DFT results

We ran DFT (r2SCAN) on orthorhombic BaPd2Zn5 in Immm, orthorhombic and found that its elastic constant C44 is 17.6 GPa, its elastic constant C55 is 12.5 GPa and its elastic constant C66 is 22.5 GPa.
When orthorhombic Cs2WS4 in Pnma, orthorhombic is calculated with r2SCAN+rVV10, the elastic constant C44 is 7.3 GPa, the elastic constant C55 is 9.7 GPa and the elastic constant C66 is 8.5 GPa.